a-In–Ga–Zn–O with cation ratio In:Ga:Zn = 2:1:1, Ga atom (neighbours O at 1.82, 1.88 and 1.88 Å; H at 1.63 Å; nearest metal Zn at 3.15 Å; 1.63 Å from the defect) at an O vacancy holding one H (charge -1; as H on metal; the missing O was bonded to 2 Ga and 1 Zn; nearest metals Ga at 1.7 Å, Ga at 1.9 Å, Zn at 2.4 Å, Ga at 2.6 Å and Ga at 3.7 Å)
functional: LAK on r²SCAN geometries
remark: such values missed their lab check; a learned potential made the glass; the structure isn't a minimum in HSE06; metals trap two of the electrons, and in HSE06 such forms are almost never as stable as charge +1
⁷¹Ga C_Q: -13.5 MHz
quadrupolar asymmetry: 0.82

cubic Ag (elemental silver) (Fm-3m), sheared along [1-10] on (110), cell otherwise free to relax
functional: DFT-PBEsol
shear component of the Cauchy stress at an imposed shear strain of 17.5%: 1.60 GPa
shear component of the Cauchy stress at an imposed shear strain of 21%: 1.38 GPa

a-In–Ga–Zn–O with cation ratio In:Ga:Zn = 3:2:1, O atom (bonded to 3 In and 1 Ga; 3.29 Å from the defect) at interstitial H (charge -1; as H on metal; nearest metals In at 1.9 Å, In at 1.9 Å, Zn at 2.7 Å, In at 3.2 Å and In at 3.3 Å)
functional: LAK on r²SCAN geometries
remark: such values missed their lab check; a learned potential made the glass; usually not the lowest form at this charge
C_Q(¹⁷O): -2.50 MHz

fluorinated monoclinic HfO2(-111), with 18.3 F per nm², top Hf atom (originally bonded to already come out onto the surface, 6.3 Å from its site, and has 6 F) carrying 3 HCOO (the surface has 3 F fewer), in a rebuilt form of the surface, 1.31 nm² cell
functional: r²SCAN+rVV10
remark: the surface has many rebuilt forms, and lower ones may exist; the surface is metastable, as it has a lower form
Bader atomic charge of Hf: 2.85 e
total Bader charge on the ligands: -2.06 e
Δz of the Hf atom (positive outward): -0.06 Å
smallest bond length linking the hafnium atom to the surface: 2.05 Å
number of surface bonds retained by the Hf atom: 2

α-cristobalite SiO2(101) slab bearing 4.9 single silanols (≡Si-OH) per square nanometer of surface, band of the wag of SiH2 bonded to I and O (mixed with the bend of OH bonded to Si; one mode per cell) at the reacting site before the step O-SiH2I* + H2O → O-SiH2(OH)* + HI (earlier: SiH2I2 binds at O-H and loses I as HI), cell covering 1.6 square nanometres
functional: DFT-PBEsol
remark: not checked against measurements
infrared intensity I_⊥ (per cell, field perpendicular to the surface plane): 79 km/mol

the reaction Al(CH3CH(CH2)CH3)2(acac)* → Al(CH3CH(CH2)CH3)2* + acac* on Al-terminated θ-CuAl2(001), acac: acetylacetonate
functional: harmonic transition-state theory on optB88-vdW//rev-vdW-DF2
remark: the same calculation in rev-vdW-DF2 missed its lab check on barriers; DFT didn't follow the whole path
200 °C forward rate constant, log10(k/s⁻¹): -2.3
300 °C forward rate constant, log10(k/s⁻¹): 0.6
400 °C forward rate constant, log10(k/s⁻¹): 2.7
log10 of the fraction of gas-phase collisions with the surface that lead to reaction at 300 °C: -0.6

Mg-doped, O-deficient tetragonal ZrO2 (P42/nmc) with Mg on 3.12% of cation sites and compensating vacancies on 1.56% of O sites, polar-phase (111) in-plane lattice, ε_∥ = -1%, this phase in its lowest-energy epitaxial orientation, single quasirandom Zr31MgO63 supercell
functional: r²SCAN+rVV10
mass per unit volume: 6.009 g/cm3
effective frequency of the polar phonons: 207 cm-1

TiSi2 (Fddd), Pd migration by the vacancy mechanism, on Si's site, paired with a vacancy of Si, axes a < b < c, rich limits set by the pure elements or spontaneous vacancies, ignoring other compounds
functional: DFT (r2SCAN)
remark: this method missed its lab check; an upper bound; diffusion in real samples may be far faster
activation energy of diffusion with equilibrium vacancies, Ti-rich: 2.02 eV
activation energy of diffusion with equilibrium vacancies, Si-rich: 2.81 eV